DFT results

## (11-20) AlTi4SiC2 surface (P-6m2, #187), 6.1 Å thick
r2SCAN results
workfunction: 3.11 eV

## (100) GaFrSSe surface (P-1, #2), 5.5 Å thick
HLE16 results
EA: 2.54 eV

## (100) intermetallic ZrNbGa surface (I4/mmm, #139), 3.8 Å thick
r2SCAN+SOC results
remark: doubtful: it includes the strain energy of another functional's geometry
specific surface energy: 2.16 J m⁻²

## AuAg7Ge2Sb (Cm, #8)
HSE06 results
formation energy: 0.08 eV/atom

## ordered AlP0.5As0.5 (P2_1/m, #11)
HSE06 results
mean atomic volume: 22.4 Å³ per atom

## CaLa2SnN (P2/m), S substituting for N, 1 in 6
MACE-MPA-0 (machine-learned potential) results
substitution energy E_sub: -0.46 eV

## ordered Mg0.25Hg0.75Se (I-42m, #121), point defect Ga_Hg (site 1 of 2), substituted fraction x = 1/12
PET-OMAD-S (machine-learned potential) results
substitution energy E_sub: -0.70 eV

## Mg3PtPd (Cmcm)
HSE06 results
remark: doubtful: it includes the strain energy of another functional's geometry
formation energy: -0.77 eV/atom

## intermetallic MgPdGa (Pnma, #62)
HSE06 results
calculated band-gap energy: 0.00 eV

## intermetallic RhGa3 (P4_2/mnm, #136)
r2SCAN results
DOS within ~0.4 eV of EF: 0.217 states/eV per atom

## intermetallic Mo7Cr (R-3m, #166), neutral point defect Mo_Cr, 32-site supercell
LDA results
DOS within ~0.4 eV of EF: 0.745 states/eV per atom

## manganese iron boride (MnFeB2) (Pmc2_1, #26)
r2SCAN results
remark: doubtful: it includes the strain energy of another functional's geometry
mixing energy relative to MnB and FeB in the Pnma structure: -15.69 meV atom⁻¹